Calculated properties

We ran r²SCAN on ottemannite (Sn2S3) (space group Pnma) (+1.5% uniaxial strain along [010]) (remark: without LO-TO splitting) and found that its highest zone-center phonon is 318 cm⁻¹.